| Crystal | Space group | Case | Method | Remark | Result |
|---|---|---|---|---|---|
| In<sub>2</sub>Ag<sub>9</sub>Au | #123 | - | revPBE+D3(BJ) | - | density of states within about 0.4 eV of the Fermi level 0.278 states/eV per atom |
| defect stannite Ga<sub>2</sub>ZnS<sub>4</sub> (101) surface | - | film thickness 9.3 Å | r²SCAN | - | ionization potential 6.59 eV |
| RuGeO4 | Cmmm | (010) surface, 6.3 Å film | PBEsol | - | density of states within about 0.2 eV of the Fermi level 0.575 states/eV per atom |
| AlGa<sub>2</sub>N<sub>3</sub> | #156 | neutral Al monovacancy (V<sub>Al</sub>) (site 1 of 2), supercell of 36 atoms | PBE | doubtful: the moment doesn't fit the electron count, so bands are partly filled on this k-mesh | net spin moment of the cell 2.102 μB; largest spin moment on one atom 0.465 μB |